Computed values

When an oxygen interstitial defect in β-Si3N4 (charge -1, spin 1/2, about Cs symmetry, nucleus: Si with 4 N at 1.72 to 1.74 Å, 2.82 Å from the atom with the most spin, mean of 2 alike) is calculated with DD-PBE0 on HSE06 geometries (remark: this charge is never the stable one), the spin-up minus spin-down electron count in the atom's Voronoi cell is -0.001 electrons.
When initially clean anatase TiO2(101) after adsorption of 3.4 HCl/nm² (1.16 nm² surface cell) is calculated with RPBE//r2SCAN+rVV10, the E_vac(modified) − E_vac(unmodified), each relative to the potential deep in the slab is 0.70 eV.
When gaseous Mo(NH2)4 is calculated with r2SCAN-D4//PBE0-D3(BJ), the relative energy of the triplet state (singlet = 0) is 12.7 kJ/mol.
We ran r2SCAN on an O atom (bonded to 1 Ga and 2 Zn; 2.81 Å from the defect) at an O vacancy holding one H (charge -1; as H on metal; the missing O was bonded to 2 Ga and 2 Zn; nearest metals Zn at 2.0 Å, Ga at 2.0 Å, Zn at 2.0 Å, Ga at 2.4 Å and Zn at 3.3 Å) in amorphous InGaZnO4 (remark: such values missed their lab check; a learned potential made the glass; metals trap two of the electrons, and in HSE06 such forms are almost never as stable as charge +1) and found that its NQCC C_Q for ¹⁷O is 4.99 MHz and its EFG asymmetry parameter η is 0.56.
We ran B2GP-PLYP-D3(BJ)//ωB97X-D3(BJ) on the gas-phase dissociative ionization e⁻ + FeH(CO) → Fe(CO) + H⁺ + 2 e⁻ (remark: not checked against measurements; spin-contaminated; a ground state's spin is unsure) and found that its reaction threshold energy from thermochemistry at 0 K is 16.72 eV.
When carbon-site chlorine adjacent to a hydrogen interstitial defect in 4H-SiC (lowest-energy configuration for each charge state) is calculated with HSE06 (remark: not checked against measurements), the lowest eigenvalue of the elastic dipole tensor in charge state +1, with the Fermi level at the VBM (positive for lattice expansion) is 17.6 eV, the second-largest principal value of the elastic dipole tensor Pij at q = +1 with the Fermi level at the valence band edge (positive sign for expansion) is 21.6 eV and the largest principal elastic dipole component, q = +1, Fermi level referenced to and set at the VBM (positive sign for lattice dilation) is 22.9 eV.
We ran ωB97M-V/SMD//B3LYP-D4 with no outer waters on the neutral complex [Zn(C2H3O2)2(H2O)4] in water (octahedral, singlet, ligand bound by 2 carboxyl O; ligand, in any protonation state: acetate) and found that its HOMO energy is -10.196 eV, its lowest unoccupied MO energy (orbital may be spatially diffuse) is 0.564 eV, its solvation free energy (continuum model) is -135.2 kJ/mol and its total dipole μ_tot is 12.65 D.
When the reaction O-H* + CoCp2 → O-Co(C5H5)* + CpH (CoCp2 = bis(cyclopentadienyl)cobalt) at a full inhibitor layer of acetic acid (bound by AcOH + OH* → C2H3O2* + H2O; 0.7 per nm²) on methylated a-SiO2 (SiOCH model) with 2.8 Si-CH3 and 1.4 OH per nm² (in-plane cell area 1.45 nm², pressure of the gas 10 Pa) is calculated with transition-state theory on rev-vdW-DF2//r2SCAN+rVV10 (remark: not checked against measurements; from a constrained structure, not a true saddle; one patch of a glass that a learned potential made; the slab may have a lower form; the true top may be higher; with estimated vibrations), the log10 of the net rate per site in s⁻¹ at 150 °C, for this reaction in the absence of competing ones is -14.7, the log10 of the net rate per site in s⁻¹ at 250 °C, for this reaction in the absence of competing ones is -11.8 and the log10 of the net rate per site in s⁻¹ at 350 °C, for this reaction in the absence of competing ones is -9.9.
When the band of the Sn-H stretch of SnH3 bonded to Si (the lower in wavenumber of 2 such; one mode per cell) at the reacting site after the step SnH4(g) → SnH3* + H* (at the two atoms of one dimer (bare Si and bare Si)) on clean Si(001)-(2×1) surface (cell area 2.4 nm²) is calculated with r2SCAN+rVV10 (remark: the product may have lower forms), the mean length of the bonds involved in the stretch is 1.721 Å and the k∥ (Cartesian, interatomic, along the bond) is 11.9 eV/Å².
We ran r2SCAN+rVV10//rev-vdW-DF2 on the surface reaction CH3CHO(ads) + O(ads) → CH2CHO(ads) + OH(ads) on Ru(0001) (remark: not checked against measurements) and found that its energy of reaction with all species adsorbed separately is 0.18 eV.
We ran r2SCAN on an O atom (bonded to 2 Ga and 1 Zn; 3.28 Å from the defect) at interstitial H (charge +1; as a hydroxyl; nearest metals Ga at 2.4 Å, Ga at 2.4 Å, Ga at 2.9 Å, Ga at 3.1 Å and Ga at 3.7 Å) in amorphous Ga-Zn oxide (Ga:Zn = 1:1) (remark: not checked against measurements; a learned potential made the glass; without the cell's charged background, about 0.2 eV higher per unit of positive charge; with the core hole its sign may differ) and found that its initial-state O 1s core-level binding energy shift relative to the O average in the defect-free film is -0.03 eV and its change in the atom's initial-state O 1s binding energy on introducing the defect is -0.08 eV.
We ran LAK on V3B2 (vanadium boride) (P4/mbm) (structure optimized with r2SCAN) and found that its ballistic conductance per unit area across the (001) plane is 0.681 ×10¹⁵ S/m², its ballistic conductance per unit area across the (100) plane is 0.481 ×10¹⁵ S/m², its ballistic conductance per unit area across the (110) plane is 0.469 ×10¹⁵ S/m², its ballistic conductance per unit area across the (101) plane is 0.620 ×10¹⁵ S/m² and its ballistic conductance per unit area across the (111) plane is 0.582 ×10¹⁵ S/m².